Calculations on Ir2ZnGa (P4/mmm) with r²SCAN yield a density of states within about 0.2 eV of the Fermi level of 0.205 states/eV per atom.